Compound & Space group & System & Theory & Remark & Surface energy per unit area [J m⁻²] \\
\hline
Mg6AuZn & I4/mmm & (100) surface, 6.8 Å film & MACE-MPA-0 (machine-learned potential) & - & 0.68 \\
germanium oxide & C2/m & (001)-oriented surface, 6.0 Å thin film & PBEsol & - & 0.60 \\
TiIn2 & Cmmm & (010) surface, 13.1 Å film & r2SCAN & - & 1.04 \\
Ti8In & I4/mmm & (001) surface, 3.9 Å film & HSE06 & doubtful: it includes the strain energy of another functional's geometry & 1.69 \\